Calculated properties

crystal & system & method & remark & E_B(Zn 2p3/2) (adsorbate-free surface E_vac = 0, calibrated to one experimental line) [eV] \\
\hline
bare wurtzite ZnO(10-10) & surface Zn atom (bonded to 3 O, and to Cl of the adsorbate; 0.2 Å below the adsorbate-free surface's top heavy atom; one of 2 alike) beside reacted BCl3 (split into BCl2 (on O and Zn) and Cl (on Zn)), coverage 0.75 per nm² & HSE06 ΔSCF on r²SCAN+rVV10 geometries & its lab check passed, but had no case like this; its calibration, in a metal, may not carry over; other products may be lower & 1026.87 \\